First-principles data

vacuum-separated HfO2 (001) slab containing 6 cation layers and constructed from the monoclinic structure (space group P21/c), 2×1 cell, bare, doped with 2 Nd for Hf and 1 O vacancy per 53 Å² cell, dopants in the middle layers by PBEsol on r²SCAN+rVV10 geometries (remark: not checked against measurements; the doped film is only metastable) -> solution energy of Nd taking up hexagonal Nd2O3 and giving off monoclinic HfO2 0.869 eV per Nd, magnitude of the doping-induced change in the vacuum-level step 0.53 eV
freestanding (100)-oriented ZrO2 thin film 6 cation layers thick, cut from the ferroelectric orthorhombic Pca2_1 phase, polar axis c, 1×2 cell, bare, doped with 2 Nd for Zr and 1 O vacancy per 51 Å² cell, dopants in the outermost cation layer by one-shot HSE06 on r²SCAN+rVV10 orbitals and geometries (remark: not checked against measurements; the doped film is only metastable) -> solution energy of Nd taking up hexagonal Nd2O3 and giving off monoclinic ZrO2 -0.139 eV per Nd
a free-standing (101) film of 6 cation layers cut from anatase (I41/amd) TiO2, 2×1 cell, bare, doped with 2 Nd for Ti and 1 O vacancy per 39 Å² cell, dopants in the outermost cation layer by r²SCAN+rVV10 (remark: not checked against measurements) -> solution energy (taking up hexagonal Nd2O3 and giving off rutile TiO2) 0.464 eV per Nd, doping-induced change in the vacuum level difference (dopant-side surface minus opposite surface) -1.75 eV